Crystal & Symmetry & System & Method & Dopant acceptor level above the valence band maximum [eV] & Deepest defect level measured from the nearest band edge [eV] \\
\hline
tetragonal Ga$_2$Be$_2$S$_5$ & P$\bar{4}$ & phosphorus at the sulfur position (P$_{S}$) & r2SCAN+rVV10, against HSE06's band edges & 0.58 & 0.58 \\
K2Be3S4 & P-4m2 & P on S's site & r2SCAN+rVV10, against HSE06's band edges & 1.20 & 1.20 \\
rhombohedral CsGeCl3 & R3m & S on Cl's site & a hydrogen-like model (on r2SCAN+rVV10's band mass) & 0.03 & 0.03 \\
CsCl-type TlCl & - & sulfur at the chlorine position (S$_{Cl}$) & r2SCAN+rVV10, against HSE06's band edges & 0.88 & 0.88 \\
monoclinic Cu$_2$Si$_2$S$_5$ & C2 & phosphorus at the sulfur position (P$_{S}$) & r2SCAN+rVV10, against HSE06's band edges & 1.00 & 1.00 \\